{"compound": "Cu2Al9", "space_group": "P2_1/c", "method": "DFT (r2SCAN)", "average nearest-neighbor distance at the 9-coordinate Cu site [Å]": 2.516}